First-principles data

With an optimally tuned hybrid (PBE-based), we obtain for OsSbTe in P21/c a tuned fraction of short-range exact exchange of 4.8 % and a quadratic spread of the Wannier function used to tune the functional of 2.68 Å².
Calculations on beta-BaCu2S2 with an optimally tuned hybrid (PBE-based) yield a tuned fraction of short-range exact exchange of 25.7 % and a quadratic spread of the Wannier function used to tune the functional of 0.66 Å².
With an optimally tuned hybrid (PBE-based), we obtain for MgTe (magnesium telluride) in P63/mmc a tuned fraction of short-range exact exchange of 39.7 % and a quadratic spread of the Wannier function used to tune the functional of 2.96 Å².
With an optimally tuned hybrid (PBE-based), we obtain for K2NiAs2 in Cmcm a tuned fraction of short-range exact exchange of 9.3 % and a quadratic spread of the Wannier function used to tune the functional of 1.08 Å².
Calculations on Cs5AgS2 in P21/c with an optimally tuned hybrid (PBE-based) yield a tuned fraction of short-range exact exchange of 34.0 % and a quadratic spread of the Wannier function used to tune the functional of 3.17 Å².
With an optimally tuned hybrid (PBE-based), we obtain for TcAs4 in Cc a tuned fraction of short-range exact exchange of 3.1 % and a quadratic spread of the Wannier function used to tune the functional of 3.13 Å².
Calculations on chernovite-(Y) (yttrium arsenate) with an optimally tuned hybrid (PBE-based) yield a tuned fraction of short-range exact exchange of 30.1 % and a quadratic spread of the Wannier function used to tune the functional of 1.79 Å².
Calculations on ZrSn2O4 in I4/mmm with an optimally tuned hybrid (PBE-based) yield a tuned fraction of short-range exact exchange of 30.4 % and a quadratic spread of the Wannier function used to tune the functional of 2.67 Å².